Calculated properties

Task: estimate the r2SCAN result for Fe3CoPt3Ni5 in Pmm2.
Answer: average DOS within approximately ±0.4 eV of the Fermi level 0.553 states/eV per atom, spin polarisation near the Fermi level -48.25 % and maximum local spin moment 3.310 μB

Task: estimate the LDA result for Ga3AlN4 in P3m1 (remark: doubtful: it includes the strain energy of another functional's geometry).
Answer: enthalpy of formation -0.95 eV/atom

Q: What does GFN1-xTB (tight binding) give for Ga3AlP2As2 in Fmm2?
A: The mean atomic volume is 22.7 Å3/atom.

Q: What does PBEsol give for an atomically thin sheet of VSe2?
A: The electron work function is 5.06 eV.

Task: estimate the PBE result for Ag3NbS4 in P-43m.
Answer: direction-averaged hole mass mh (harmonic mean) 0.807 m_e, isotropic shear modulus μ (Hill approximation) 11.64 GPa, aggregate Young's modulus Y (VRH) 29.71 GPa, single-crystal elastic constant C11 50.11 GPa and single-crystal elastic constant C12 8.24 GPa

Q: What does r2SCAN give for Na4CrF7 in F-43m?
A: The total magnetic moment per atom is 0.25 μ_B/atom.

Task: estimate the PET-MAD-S 1.6+D3(BJ) (machine-learned potential) result for In4Ga4SSe7 in Pm.
Answer: isotropic shear modulus μ (Hill approximation) 18.18 GPa, aggregate Young's modulus Y (VRH) 45.80 GPa and ν (Hill average) 0.259

Task: estimate the PET-OMat-S (machine-learned potential) result for ZrTi3Ge4Si4 in C2.
Answer: mean atomic volume 15.8 Å3/atom

Task: estimate the PBE result for an atomically thin sheet of PbSnO2 (uniaxially strained in-plane by +0.5%, normal to a shortest lattice vector).
Answer: E(ε) − E(0) 0.022 meV per atom and σ2D (uniaxial, tensile positive) 0.057 N/m

Q: What does PBEsol give for monoclinic Rb2MoO4 (ε_[100] = +1.5%, uniaxial)?
A: The maximum first-shell Rb–neighbour separation r_max is 3.262 Å and the average Poisson strain is -0.453 %.

Task: estimate the PBEsol result for CrFeSb2 in P-3m1.
Answer: total magnetic moment per atom 0.63 μ_B/atom

Task: estimate the RPBE result for PdAg2Sn in Fm-3m (at the lattice parameters of PdNi2Sn).
Answer: average DOS within approximately ±0.2 eV of the Fermi level 0.283 states/eV per atom and average Fermi velocity 11.44 10⁵ m/s

Task: estimate the TPSS result for YBO3 in Pm-3m.
Answer: computed minimum direct band gap 3.686 eV

Q: What does r2SCAN give for Sn2Ge2SeS2Te in P1?
A: The direction-averaged hole mass mh (harmonic mean) is 0.500 m_e.

Task: estimate the r2SCAN result for Co5Ni2SiGe3 in P-6m2.
Answer: computed VBM–CBM gap 0.00 eV

Task: estimate the GW (G₀W₀@PBE) result for cuprite (Cu2O).
Answer: computed VBM–CBM gap 0.79 eV
Experimentally, it has a band gap of 2.17 eV (0 K, direct).